Within PBE+D3(BJ), a sheet of HfSTe (P3m1) (3 layers) is found to have a cleavage energy of 0.5 J/m^2. Within PBE, Eu$_{4}$Cl$_{5}$F$_{3}$ (P-43m) is found to have a net magnetic moment μ of 2.3 Bohr magnetons per atom. The (110) surface plane of KNaSe (F-43m) (5.2 Å film) was studied in PBEsol, where its surface energy equals 0.2 J/m^2. The (11-20) surface plane of CaEu (P-6m2) (5.8 Å film) was studied in PBE, where its net magnetic moment μ equals 3.9 Bohr magnetons per atom. The (110) surface plane of LiZn (Pm-3m) (17.2 Å film) was studied in PBEsol, where its work function equals 3.4 eV. Within PBEsol, the (11-20) surface of MgZnO2 (R3m) (4.9 Å film) is found to have an ionization energy of 5.2 eV. Within PBEsol, the (11-20) surface plane of LaCoO$_{3}$ (R-3c) (5.4 Å film) is found to have a work function of 4.5 eV. In2Ga2S3Se (Pm) was studied in PBE+D3(BJ), where its directionally averaged hole effective mass (harmonic mean) equals 0.554 m_0. Within HSE06@PBE, CsSrCl$_{3}$ (P1) is found to have a computed band gap of 6.3 eV. The (10-10) surface plane of dhcp Al (P6$_{3}$/mmc) (12.4 Å film) was studied in PBE+D3(BJ), where its surface energy equals 1.2 J/m^2. In experiments on Al (fcc, Fm-3m), the mean surface energy is 1.14 J/m². The (010) surface plane of HfTiN$_{2}$ (Pmmn) (4.4 Å film) was studied in PBE, where its D(E) averaged from about 0.2 eV below to about 0.2 eV above E$_{F}$ equals 0.458 states/eV per atom. Within PBE, TiSiN$_{2}$S (Cm) is found to have an average distance between S and its 2 nearest neighbours of 2.228 Å.